Simulation summary

At the r²SCAN level, tetragonal CrPt2Ni (space group No. 123) shows a DOS within ~0.4 eV of EF of 0.937 states/eV per atom, a spin polarization P close to the Fermi level of 25.22 % and a maximum spin magnetic moment on a single atom of 3.061 μ_B.